First-principles data

Compound	Space group	Functional	Result
SrAu3Be	P4/nmm	r2SCAN	Bader partial charge averaged over Sr sites 1.48 e; Bader partial charge averaged over Au sites -0.99 e; Bader partial charge averaged over Be sites 1.50 e
Sr3Zn8	Immm	r2SCAN	Im ε_inter at ħω = 3 eV 4.1; Im ε_inter at ħω = 5 eV 3.7
Fe4Pd5Ag	P4/mmm	r2SCAN	formation energy -0.11 eV/atom
CrNi9Cu2	P4/mmm	r2SCAN	net magnetization 0.56 μB per atom
BaSm2CoO5	Immm	r²SCAN+U	zz component of the Ba electric-field-gradient tensor in its principal axis system -8.81 ×10²¹ V/m²; electric field gradient asymmetry η at the barium nucleus 0.68; magnitude of CQ(Ba) 50.3 MHz; frequency of the uppermost Ba NQR line 27.0 MHz; zz component of the Co electric-field-gradient tensor in its principal axis system 12.3 ×10²¹ V/m²; electric field gradient asymmetry η at the cobalt nucleus 0.28
Ba2PdCuBi2	P-6m2	r²SCAN+rVV10	shortest Cu–Bi distance 2.70 Å; shortest Pd–Bi distance 2.70 Å; shortest Ba–Pd distance 3.61 Å
PuRuB2	Pnma	r2SCAN	elastic stiffness C44 142 GPa; elastic stiffness C55 110 GPa; elastic stiffness C66 119 GPa
Zr3C2Sb	P63/mmc	r2SCAN	Sb 5p-band center vs. EF (occupied states) -3.56 eV